First-principles data

Within TM, KLaTi2O6 (C2/m, no. 12) is found to have a V/N of 17.0 Å³/atom.

Hf2MoAu (P4/mmm, no. 123) was studied in DFT (PBEsol), where its V/N equals 18.3 Å³/atom.

Within DFT-LDA, GaAl2B2Sb5 (R3m, no. 160) is found to have a V/N of 23.9 Å³/atom.

Nb2PtAu (Cmmm) was studied in DFT (PBEsol), where its V/N equals 16.3 Å³/atom.